DFT results

r2SCAN+rVV10 gives a free-standing (0001)-cut membrane of corundum-structured Al2O3 (R-3c) comprising 7 cationic layers (indexed on a 4.8 × 4.8 × 13.0 Å cell, 2×2 cell, bare, doped with 2 N for O and 1 O vacancy per 78 Å² cell, dopants in the middle layers) (remark: not checked against measurements) a mean N–cation coordination number of 4, an average length of the bonds formed by nitrogen of 1.875 Å, a mean Bader charge q_B of nitrogen of -2.33 e, a shortest distance from O vacancy to N of 2.31 Å, a min. N–N pair distance of 5.10 Å and an average change in bond vectors far from the dopants of 0.01 Å.
r2SCAN+rVV10 predicts that a substrate-free ZrO2 film 6 cation layers thick, cut parallel to the (001) plane of the antipolar Pbca crystal (indexed on a 10.1 × 5.3 × 5.1 Å cell, bare, doped with 2 N for O and 1 O vacancy per 53 Å² cell, dopants in the middle layers) (remark: not checked against measurements; the doped film is only metastable) has a mean N–cation coordination number of 4, an average length of the bonds formed by nitrogen of 2.155 Å, a mean Bader charge q_B of nitrogen of -1.68 e, a min. N–N pair distance of 4.79 Å, a distance from the O vacancy to the nearest N atom of 4.04 Å and an average change in bond vectors far from the dopants of 0.15 Å.